Relaxed structures from a DFT study of a free-standing (111) film of 10 cation layers cut from polar orthorhombic (Pca21) Hf0.5Zr0.5O2; polar axis c, Hf and Zr in alternate planes, bare

They can include metastable forms, forms that only their symmetry keeps from distorting, and reference structures, such as a clean host or a free molecule. Many lattices were held, and may come from another functional. Learned potentials proposed many of the starting structures, and made any amorphous part.

A film (20 Hf, 80 O and 20 Zr atoms), relaxed in r2SCAN+rVV10:
120
Lattice="7.1419 0 0 3.5415 6.3552 0 0 0 42.8" pbc="T T F"
O 1.034 0.064 7.022
O 8.678 5.788 7.148
O 3.571 2.482 7.239
O 6.898 2.605 7.675
Zr 3.466 5.007 7.942
Hf 5.152 1.401 8.034
Zr 1.804 1.653 7.988
Hf 7.249 4.627 8.259
O 3.379 0.297 8.732
O 9.021 3.738 8.798
O 5.209 4.459 8.814
O 6.501 0.167 9.195
O 4.702 2.077 9.913
O 1.575 1.493 10.032
O 7.241 4.616 10.327
Zr 3.499 0.509 10.887
Zr 5.358 3.733 10.947
O 3.383 4.537 10.947
Hf 8.846 3.389 11.034
Hf 7.19 0.305 11.157
O 6.967 2.334 11.642
O 5.437 5.807 11.706
O 5.216 0.158 11.813
O 2.949 2.112 12.108
O 8.27 4.095 12.887
O 5.143 3.526 12.996
O 7.247 0.273 13.303
Zr 7.053 2.523 13.833
O 3.394 0.184 13.912
Zr 8.932 5.744 13.928
Hf 5.245 5.417 14.011
Hf 3.605 2.309 14.104
O 3.382 4.333 14.616
O 5.444 1.472 14.665
O 1.63 2.157 14.757
O 6.503 4.119 15.074
O 4.683 6.097 15.863
O 8.703 5.54 15.966
O 3.655 2.276 16.257
Zr 3.464 4.526 16.803
Zr 1.805 1.399 16.89
O 6.951 2.187 16.874
Hf 5.257 1.074 16.977
Hf 7.155 4.315 17.064
O 8.995 3.478 17.625
O 6.934 6.339 17.578
O 5.185 4.155 17.722
O 10.054 6.126 18.041
O 4.691 1.748 18.827
O 1.573 1.191 18.928
O 7.207 4.28 19.222
Zr 3.474 0.174 19.764
O 3.36 4.191 19.835
Hf 8.808 3.079 19.942
Zr 5.358 3.403 19.856
Hf 3.564 6.32 20.028
O 6.944 1.988 20.544
O 5.405 5.482 20.588
O 8.736 6.16 20.686
O 2.922 1.774 21.005
O 8.242 3.752 21.792
O 5.125 3.195 21.893
O 3.617 6.284 22.187
Zr 7.025 2.179 22.733
Zr 8.909 5.409 22.82
O 6.912 6.195 22.798
Hf 5.219 5.082 22.904
Hf 3.574 1.967 22.99
O 3.352 3.991 23.505
O 5.414 1.132 23.552
O 1.604 1.808 23.651
O 6.472 3.778 23.972
O 4.655 5.754 24.754
O 8.674 5.2 24.857
O 3.626 1.93 25.149
Zr 3.436 4.179 25.687
Zr 1.777 1.055 25.783
O 6.922 1.842 25.765
Hf 5.225 0.731 25.875
Hf 7.123 3.974 25.96
O 1.825 3.136 26.516
O 6.904 5.995 26.479
O 5.152 3.808 26.615
O 10.032 5.781 26.927
O 4.661 1.403 27.724
O 1.549 0.852 27.823
O 7.177 3.933 28.117
O 3.33 3.847 28.736
Zr 6.982 6.193 28.677
Hf 1.638 2.733 28.83
Zr 5.329 3.06 28.753
Hf 3.542 5.976 28.905
O 6.908 1.64 29.425
O 5.368 5.136 29.468
O 8.716 5.802 29.566
O 2.897 1.444 29.908
O 8.198 3.385 30.685
O 5.122 2.846 30.8
O 3.6 5.976 31.071
Zr 6.992 1.823 31.61
Zr 8.889 5.051 31.673
O 6.88 5.86 31.665
Hf 5.176 4.756 31.819
Hf 3.561 1.658 31.908
O 3.314 3.675 32.365
O 5.384 0.776 32.454
O 1.586 1.451 32.569
O 6.451 3.435 32.862
O 8.598 4.85 33.681
O 4.641 5.424 33.657
O 3.613 1.653 34.06
Zr 1.744 0.823 34.611
O 6.855 1.489 34.646
Hf 5.164 0.263 34.667
Zr 3.4 3.918 34.726
Hf 6.969 3.657 34.81
O 1.673 2.829 35.39
O 6.841 5.811 35.352
O 5.143 3.439 35.558
O 9.932 5.479 35.778

A film (20 Hf, 80 O and 20 Zr atoms), relaxed in r2SCAN+rVV10:
120
Lattice="7.1419 0 0 3.5415 6.3552 0 0 0 42.9" pbc="T T F"
O 8.79 5.235 7.014
O 4.714 6.293 7.194
O 3.547 2.58 7.31
O 7.08 2.56 7.681
Zr 1.851 1.603 8.042
Zr 3.376 4.984 7.953
Hf 5.181 1.898 8.317
Hf 7.354 4.586 8.301
O 3.583 0.324 8.715
O 5.291 4.062 8.746
O 9.053 3.694 9.029
O 6.389 0.235 9.197
O 1.601 1.392 10.082
O 4.586 2.143 10.185
O 7.225 4.666 10.406
Zr 3.507 0.465 10.928
O 3.402 4.571 11.012
Hf 8.864 3.35 11.128
Zr 5.396 3.803 11.096
Hf 7.157 0.3 11.198
O 6.975 2.347 11.675
O 5.431 5.82 11.812
O 5.208 0.176 11.909
O 2.884 2.084 12.226
O 8.247 4.11 12.965
O 5.143 3.517 13.093
O 7.242 0.288 13.368
Zr 7.055 2.52 13.913
O 3.386 0.182 14.037
Zr 8.93 5.75 14.012
Hf 5.233 5.427 14.114
Hf 3.59 2.298 14.194
O 3.373 4.336 14.693
O 5.444 1.474 14.754
O 1.615 2.169 14.864
O 6.487 4.11 15.166
O 4.661 6.106 15.952
O 8.697 5.537 16.055
O 3.647 2.278 16.349
Zr 3.451 4.525 16.891
Zr 1.795 1.402 16.991
O 6.939 2.188 16.982
Hf 5.248 1.072 17.068
Hf 7.144 4.314 17.154
O 8.987 3.479 17.72
O 6.922 6.339 17.668
O 5.172 4.164 17.814
O 10.042 6.123 18.135
O 4.679 1.75 18.919
O 1.565 1.193 19.026
O 7.198 4.282 19.315
Zr 3.465 0.176 19.86
Zr 5.348 3.405 19.95
O 3.351 4.192 19.934
Hf 8.798 3.081 20.039
Hf 3.554 6.32 20.121
O 6.934 1.989 20.638
O 5.396 5.484 20.683
O 8.726 6.163 20.782
O 2.912 1.775 21.102
O 8.233 3.756 21.888
O 5.116 3.199 21.988
O 3.608 6.286 22.282
Zr 7.016 2.182 22.826
Zr 8.9 5.412 22.918
O 6.903 6.198 22.896
Hf 5.21 5.085 23.002
Hf 3.564 1.97 23.088
O 5.405 1.136 23.65
O 3.344 3.994 23.604
O 1.594 1.812 23.749
O 6.464 3.78 24.07
O 4.648 5.758 24.853
O 8.665 5.206 24.956
O 3.616 1.934 25.25
Zr 3.426 4.184 25.787
Zr 1.767 1.059 25.885
O 6.912 1.847 25.868
Hf 5.216 0.736 25.976
Hf 7.113 3.978 26.059
O 1.816 3.142 26.617
O 6.894 5.999 26.582
O 5.142 3.813 26.716
O 10.024 5.786 27.028
O 4.653 1.408 27.826
O 1.54 0.859 27.926
O 7.167 3.937 28.219
O 3.321 3.852 28.839
Zr 6.973 6.198 28.78
Hf 1.628 2.739 28.934
Zr 5.32 3.065 28.856
Hf 3.532 5.982 29.008
O 6.899 1.645 29.53
O 5.359 5.142 29.57
O 8.706 5.806 29.669
O 2.888 1.449 30.013
O 8.19 3.39 30.79
O 5.113 2.853 30.904
O 3.59 5.98 31.175
Zr 6.983 1.829 31.715
Zr 8.88 5.056 31.779
O 6.87 5.865 31.769
Hf 5.166 4.762 31.924
Hf 3.551 1.663 32.013
O 3.304 3.68 32.472
O 5.374 0.781 32.56
O 1.576 1.455 32.676
O 6.441 3.44 32.967
O 8.589 4.856 33.786
O 4.63 5.43 33.763
O 3.603 1.658 34.168
Zr 1.735 0.828 34.719
Hf 5.154 0.268 34.773
O 6.845 1.493 34.754
Zr 3.391 3.923 34.832
Hf 6.96 3.663 34.915
O 1.663 2.834 35.495
O 6.83 5.815 35.456
O 5.133 3.445 35.663
O 9.92 5.483 35.886

A film (20 Hf, 80 O and 20 Zr atoms), relaxed in r2SCAN+rVV10:
120
Lattice="7.1419 0 0 3.5415 6.3552 0 0 0 42.9" pbc="T T F"
O 4.535 6.166 7.013
O 3.836 2.764 7.271
O 8.674 5.712 7.356
O 6.793 2.59 7.718
Zr 3.471 4.69 7.942
Hf 5.031 1.388 8.111
Zr 1.272 1.334 8.251
Hf 7.218 4.6 8.365
O 3.276 0.324 8.773
O 8.941 3.56 8.874
O 5.198 4.497 9.017
O 6.758 0.32 9.165
O 4.697 2.034 10.002
O 1.577 1.438 10.281
O 7.26 4.641 10.426
Zr 3.467 0.501 10.98
O 3.337 4.55 10.98
Hf 8.831 3.371 11.139
Zr 5.343 3.724 11.052
Hf 7.172 0.279 11.269
O 6.925 2.345 11.735
O 5.421 5.768 11.839
O 5.203 0.15 11.894
O 2.986 2.135 12.212
O 8.264 4.091 12.989
O 5.122 3.533 13.115
O 7.23 0.279 13.404
Zr 7.036 2.53 13.934
O 3.382 0.189 14.013
Zr 8.911 5.748 14.034
Hf 5.231 5.419 14.119
Hf 3.594 2.317 14.214
O 3.364 4.343 14.727
O 5.432 1.476 14.772
O 1.615 2.159 14.857
O 6.498 4.127 15.177
O 4.671 6.104 15.972
O 8.689 5.549 16.072
O 3.641 2.283 16.368
Zr 3.451 4.536 16.913
Zr 1.791 1.406 16.997
O 6.938 2.196 16.981
Hf 5.244 1.083 17.083
Hf 7.143 4.323 17.169
O 8.982 3.487 17.732
O 6.922 6.346 17.686
O 5.173 4.162 17.828
O 10.041 6.135 18.149
O 4.68 1.756 18.934
O 1.562 1.199 19.035
O 7.196 4.288 19.328
Zr 3.463 0.183 19.871
O 3.35 4.199 19.94
Hf 8.797 3.087 20.048
Zr 5.347 3.412 19.961
Hf 3.553 6.328 20.136
O 6.933 1.996 20.65
O 5.394 5.491 20.695
O 8.725 6.168 20.794
O 2.911 1.782 21.112
O 8.233 3.76 21.899
O 5.114 3.204 21.999
O 3.607 6.291 22.295
Zr 7.016 2.187 22.839
Zr 8.899 5.416 22.929
O 6.902 6.203 22.906
Hf 5.209 5.09 23.011
Hf 3.564 1.975 23.096
O 3.343 3.998 23.615
O 5.404 1.14 23.659
O 1.595 1.816 23.758
O 6.464 3.786 24.078
O 4.647 5.762 24.862
O 8.665 5.209 24.966
O 3.617 1.938 25.257
Zr 3.427 4.188 25.798
Zr 1.769 1.063 25.89
O 6.914 1.85 25.872
Hf 5.217 0.74 25.982
Hf 7.115 3.982 26.067
O 1.816 3.144 26.625
O 6.895 6.003 26.587
O 5.144 3.816 26.723
O 10.023 5.79 27.035
O 4.652 1.411 27.832
O 1.54 0.86 27.931
O 7.168 3.941 28.225
O 3.321 3.855 28.843
Zr 6.973 6.2 28.785
Hf 1.629 2.741 28.937
Zr 5.32 3.068 28.861
Hf 3.533 5.985 29.014
O 6.899 1.648 29.533
O 5.359 5.144 29.576
O 8.707 5.809 29.674
O 2.889 1.452 30.015
O 8.19 3.392 30.792
O 5.113 2.855 30.908
O 3.591 5.985 31.18
Zr 6.983 1.831 31.719
Zr 8.88 5.059 31.779
O 6.87 5.867 31.769
Hf 5.166 4.765 31.926
Hf 3.552 1.666 32.014
O 3.304 3.683 32.473
O 5.373 0.784 32.561
O 1.577 1.458 32.677
O 6.442 3.444 32.969
O 8.59 4.858 33.787
O 4.631 5.431 33.765
O 3.604 1.661 34.169
Zr 1.735 0.83 34.718
Hf 5.154 0.271 34.773
O 6.845 1.496 34.751
Zr 3.391 3.926 34.836
Hf 6.96 3.666 34.917
O 1.663 2.837 35.497
O 6.831 5.818 35.456
O 5.134 3.448 35.666
O 9.92 5.487 35.887
